DFT results

Calculations on Si–N bond cleavage in the silicon oxynitride cluster model Si(NHSiH3)(OSiH3)(OH)-NHSiH3 by HF2⁻ in aqueous solution (3 further explicit waters, etchant at 1 mol/L, associative path) with ωB97M-V/C-PCM//B3LYP-D4 (remark: this method missed its lab check; the change with temperature is unreliable; ωB97M-V's Si-N barriers are far below those from measured etch rates) yield a log10 of the per-bond transition state theory rate in s⁻¹ at 80 °C in 1 M etchant of 3.5. Calculations on the H3PO4-promoted aqueous hydrolysis of the B–O bond in the borosilicate glass model cluster BF2–OSi(OH)3 (3 further explicit waters, etchant at 1 mol/L, associative path) with r²SCAN-D4/SMD//B3LYP-D4 (remark: this method missed its lab check; the change with temperature is unreliable) yield a log10 of the per-bond transition state theory rate in s⁻¹ at 80 °C in 1 M etchant of 6.7 and a log10 of the per-bond transition state theory rate in s⁻¹ at 160 °C in 1 M etchant of 8.1. With r²SCAN-D4/SMD//B3LYP-D4, we obtain for the aqueous cleavage of the Si-Ge bond of Si(OSiH3)2(GeH3)-GeH3 (a cluster model of SiGe under its native oxide) by HF2⁻ (3 further explicit waters, etchant at 1 mol/L, associative path) (remark: this method missed its lab check; the change with temperature is unreliable; ωB97M-V's barriers for Ge and SiGe are far above those from measured etch rates) a log10 of the per-bond transition state theory rate in s⁻¹ at 80 °C in 1 M etchant of 4.9. With ωB97M-V/C-PCM//B3LYP-D4, we obtain for Si–N bond rupture upon H3PO4 attack on the silicon nitride model compound Si(NH2)2F-NHSiH3 in aqueous media (6 further explicit waters, etchant at 1 mol/L, associative path) (remark: this method missed its lab check; the change with temperature is unreliable; probably overstates the barrier, as another protonated group would leave first; ωB97M-V's Si-N barriers are far below those from measured etch rates) a log10 of the per-bond transition state theory rate in s⁻¹ at 80 °C in 1 M etchant of 7.2 and a log10 of the per-bond transition state theory rate in s⁻¹ at 160 °C in 1 M etchant of 8.3. With DLPNO-CCSD(T)/CBS//B3LYP-D4 plus ωB97M-V/SMD solvation, we obtain for the aqueous-phase hydrolysis of the Si-O linkage by H3O⁺ in the Si(OH)3-OSi(OH)3 cluster representing SiO2 (1 further explicit water, etchant at 1 mol/L, associative path) (remark: this method missed its lab check; the change with temperature is unreliable; with so few waters the separated reactants lie too high, so the etchant seems too reactive) a log10 of the per-bond transition state theory rate in s⁻¹ at 80 °C in 1 M etchant of -1.3 and a log10 of the per-bond transition state theory rate in s⁻¹ at 160 °C in 1 M etchant of -0.1. With ωB97M-V/C-PCM//B3LYP-D4, we obtain for the aqueous cleavage of the Si-Ge bond of Si(OSiH3)3-GeH3 (a cluster model of SiGe under its native oxide) by water (3 further explicit waters, in pure water, associative path) (remark: this method missed its lab check; the change with temperature is unreliable; ωB97M-V's barriers for Ge and SiGe are far above those from measured etch rates) a common logarithm of the transition-state theory (TST) rate per bond per second in pure water at 80 °C of -3.3 and a common logarithm of the transition-state theory (TST) rate per bond per second in pure water at 160 °C of -1.9. With ωB97M-V/C-PCM//B3LYP-D4, we obtain for Sn–O bond cleavage in Sn(OH)3-OSn(OH)3 (a cluster model of SnO2) by F⁻ in aqueous solution (no further explicit waters, etchant at 1 mol/L, a path on which the metal first binds the new group) (remark: this method missed its lab check; the change with temperature is unreliable; the metal has fewer neighbors than in many solids, so may react far more easily than its film; the metal may hold too few waters; with so few waters the separated reactants lie too high, so the etchant seems too reactive; ωB97M-V's barriers on metals are below measured ones; forms with a further bridge, which can be much lower, were left out) a log10 of the per-bond transition state theory rate in s⁻¹ at 80 °C in 1 M etchant of -4.8. With ωB97M-V/C-PCM//B3LYP-D4, we obtain for the aqueous-phase hydrolysis of the Si-O linkage by H3O⁺ in the Si(OH)2F-OSiH3 cluster representing SiO2 (1 further explicit water, etchant at 1 mol/L, associative path) (remark: this method missed its lab check; the change with temperature is unreliable; a structure keeps a stray imaginary mode; with so few waters the separated reactants lie too high, so the etchant seems too reactive) a log10 of the per-bond transition state theory rate in s⁻¹ at 80 °C in 1 M etchant of 0.0 and a log10 of the per-bond transition state theory rate in s⁻¹ at 160 °C in 1 M etchant of 1.0. With ωB97M-V/C-PCM//B3LYP-D4, we obtain for the aqueous cleavage of the Si-Si bond of SiH2(OH)-SiH2CH3 (a cluster model of carbon-doped silicon) by HF (3 further explicit waters, etchant at 1 mol/L, associative path) (remark: this method missed its lab check; the change with temperature is unreliable) a log10 of the per-bond transition state theory rate in s⁻¹ at 80 °C in 1 M etchant of -5.1. With r²SCAN-D4/SMD//B3LYP-D4, we obtain for the aqueous cleavage of the Ge-O bond of Ge(GeH3)3-OGeH3 (a cluster model of germanium's native oxide) by OH⁻ (3 further explicit waters, etchant at 1 mol/L, associative path) (remark: this method missed its lab check; the change with temperature is unreliable; rough, as its top isn't a saddle) a log10 of the per-bond transition state theory rate in s⁻¹ at 80 °C in 1 M etchant of 6.3. With ωB97M-V/C-PCM//B3LYP-D4, we obtain for the aqueous reaction Si(OH)2NH(SiH2NH)3 (ring cluster model of silicon nitride) + H3PO4 with Si–N cleavage at Si(OH)2-NH (3 further explicit waters, etchant at 1 mol/L, associative path) (remark: this method missed its lab check; the change with temperature is unreliable; ωB97M-V's Si-N barriers are far below those from measured etch rates) a log10 of the per-bond transition state theory rate in s⁻¹ at 80 °C in 1 M etchant of 5.5 and a log10 of the per-bond transition state theory rate in s⁻¹ at 160 °C in 1 M etchant of 4.8. Calculations on the attack of aqueous HF, accompanied by HCl, that breaks the Si–Si bond of the Si cluster model Si(OH)3-SiH3 (3 further explicit waters, etchant at 1 mol/L, its parts already together, associative path) with r²SCAN-D4/SMD//B3LYP-D4 (remark: this method missed its lab check; the change with temperature is unreliable) yield a lg(k/s⁻¹) per bond from Eyring theory at 80 °C and c(preassociated etchant) = 1 mol/L of -2.4.